First-principles data

Task: estimate the HSE result for CdMg2MnSeTe3 (#6) (remark: not the ground state).
Answer: formation energy -0.91 eV/atom

Q: What does r²SCAN give for Ga3IrTi2 (#166)?
A: The formation energy is -0.55 eV/atom.

Q: What does SevenNet-l3i5 (machine-learned potential) give for Ga2Si2S5O (Cm)?
A: The formation energy is -0.71 eV/atom.

Q: What does PET-OMAD-S (machine-learned potential) give for C2PbTa4Zn (#187)?
A: The formation energy is -0.34 eV/atom.